Relaxed structures from a DFT study of NH adsorbed on Ir(100)

They can include metastable forms and reference structures, such as a clean host or a free molecule. Learned potentials proposed many of the starting structures, and made any amorphous part.

A slab (HIr80N), relaxed in rev-vdW-DF2 with the first 48 atoms held:
82
Lattice="10.9144 0 0 0 10.9144 0 0 0 22.5" pbc="T T F"
Ir 0 0 6
Ir 2.729 0 6
Ir 5.457 0 6
Ir 8.186 0 6
Ir 0 2.729 6
Ir 2.729 2.729 6
Ir 5.457 2.729 6
Ir 8.186 2.729 6
Ir 0 5.457 6
Ir 2.729 5.457 6
Ir 5.457 5.457 6
Ir 8.186 5.457 6
Ir 0 8.186 6
Ir 2.729 8.186 6
Ir 5.457 8.186 6
Ir 8.186 8.186 6
Ir 1.364 1.364 7.929
Ir 4.093 1.364 7.929
Ir 6.822 1.364 7.929
Ir 9.55 1.364 7.929
Ir 1.364 4.093 7.929
Ir 4.093 4.093 7.929
Ir 6.822 4.093 7.929
Ir 9.55 4.093 7.929
Ir 1.364 6.822 7.929
Ir 4.093 6.822 7.929
Ir 6.822 6.822 7.929
Ir 9.55 6.822 7.929
Ir 1.364 9.55 7.929
Ir 4.093 9.55 7.929
Ir 6.822 9.55 7.929
Ir 9.55 9.55 7.929
Ir 0 0 9.859
Ir 2.729 0 9.859
Ir 5.457 0 9.859
Ir 8.186 0 9.859
Ir 0 2.729 9.859
Ir 2.729 2.729 9.859
Ir 5.457 2.729 9.859
Ir 8.186 2.729 9.859
Ir 0 5.457 9.859
Ir 2.729 5.457 9.859
Ir 5.457 5.457 9.859
Ir 8.186 5.457 9.859
Ir 0 8.186 9.859
Ir 2.729 8.186 9.859
Ir 5.457 8.186 9.859
Ir 8.186 8.186 9.859
Ir 1.364 1.373 11.811
Ir 4.088 1.359 11.833
Ir 6.822 1.364 11.821
Ir 9.555 1.359 11.833
Ir 1.364 4.093 11.819
Ir 4.093 4.093 11.821
Ir 6.822 4.093 11.813
Ir 9.55 4.093 11.82
Ir 1.364 6.813 11.811
Ir 4.088 6.827 11.833
Ir 6.822 6.822 11.821
Ir 9.555 6.827 11.833
Ir 1.364 9.55 11.763
Ir 4.102 9.55 11.811
Ir 6.822 9.55 11.819
Ir 9.541 9.55 11.811
Ir 5.462 0 13.639
Ir 8.181 0 13.639
Ir 0 2.733 13.639
Ir 2.729 2.733 13.639
Ir 5.46 2.732 13.642
Ir 8.183 2.732 13.642
Ir 0 5.452 13.639
Ir 2.729 5.453 13.639
Ir 5.46 5.454 13.642
Ir 8.183 5.454 13.642
Ir 5.462 8.186 13.639
Ir 8.181 8.186 13.639
Ir 0.006 8.192 13.676
Ir 2.722 8.192 13.675
Ir 0.006 10.908 13.676
Ir 2.722 10.908 13.675
N 1.363 9.55 14.707
H 1.363 9.55 15.734

A slab (HIr80N), relaxed in rev-vdW-DF2 with the first 48 atoms held:
82
Lattice="10.9144 0 0 0 10.9144 0 0 0 22.5" pbc="T T F"
Ir 0 0 6
Ir 2.729 0 6
Ir 5.457 0 6
Ir 8.186 0 6
Ir 0 2.729 6
Ir 2.729 2.729 6
Ir 5.457 2.729 6
Ir 8.186 2.729 6
Ir 0 5.457 6
Ir 2.729 5.457 6
Ir 5.457 5.457 6
Ir 8.186 5.457 6
Ir 0 8.186 6
Ir 2.729 8.186 6
Ir 5.457 8.186 6
Ir 8.186 8.186 6
Ir 1.364 1.364 7.929
Ir 4.093 1.364 7.929
Ir 6.822 1.364 7.929
Ir 9.55 1.364 7.929
Ir 1.364 4.093 7.929
Ir 4.093 4.093 7.929
Ir 6.822 4.093 7.929
Ir 9.55 4.093 7.929
Ir 1.364 6.822 7.929
Ir 4.093 6.822 7.929
Ir 6.822 6.822 7.929
Ir 9.55 6.822 7.929
Ir 1.364 9.55 7.929
Ir 4.093 9.55 7.929
Ir 6.822 9.55 7.929
Ir 9.55 9.55 7.929
Ir 0 0 9.859
Ir 2.729 0 9.859
Ir 5.457 0 9.859
Ir 8.186 0 9.859
Ir 0 2.729 9.859
Ir 2.729 2.729 9.859
Ir 5.457 2.729 9.859
Ir 8.186 2.729 9.859
Ir 0 5.457 9.859
Ir 2.729 5.457 9.859
Ir 5.457 5.457 9.859
Ir 8.186 5.457 9.859
Ir 0 8.186 9.859
Ir 2.729 8.186 9.859
Ir 5.457 8.186 9.859
Ir 8.186 8.186 9.859
Ir 1.364 1.365 11.808
Ir 4.1 1.36 11.804
Ir 6.822 1.362 11.813
Ir 9.543 1.36 11.804
Ir 1.364 4.092 11.808
Ir 4.1 4.097 11.804
Ir 6.822 4.095 11.812
Ir 9.543 4.097 11.804
Ir 1.364 6.816 11.832
Ir 4.084 6.834 11.833
Ir 6.822 6.822 11.819
Ir 9.559 6.834 11.833
Ir 4.084 9.538 11.833
Ir 6.822 9.55 11.819
Ir 9.559 9.538 11.833
Ir 1.364 9.555 11.832
Ir 2.739 0.038 13.635
Ir 5.46 0.007 13.638
Ir 8.183 0.007 13.638
Ir 10.904 0.038 13.635
Ir 0 2.729 13.631
Ir 2.729 2.729 13.631
Ir 5.454 2.729 13.63
Ir 8.189 2.729 13.63
Ir 2.739 5.42 13.635
Ir 10.904 5.42 13.635
Ir 5.46 5.45 13.638
Ir 8.183 5.45 13.638
Ir 5.465 8.186 13.642
Ir 8.178 8.186 13.642
Ir 2.808 8.186 13.771
Ir 10.835 8.186 13.771
N 1.364 8.19 15.023
H 1.364 8.199 16.05
